DFT results

an α-In2Se3-type monolayer of In2S3, at -2% biaxial strain, uniform polarization reversal at fixed lattice, starting with the fourfold metal below and sixfold above, s is the path length over all atoms by r²SCAN+rVV10 (remark: not checked against measurements) => ΔV at s = 0.38 Å (vacuum above minus vacuum below) -1.63 V, ΔV at s = 0.83 Å (vacuum above minus vacuum below) -1.48 V, ΔV at s = 1.24 Å (vacuum above minus vacuum below) -1.21 V, ΔV at s = 1.63 Å (vacuum above minus vacuum below) -0.82 V, ΔV at s = 1.99 Å (vacuum above minus vacuum below) -0.45 V, ΔV at s = 2.39 Å (vacuum above minus vacuum below) 0.01 V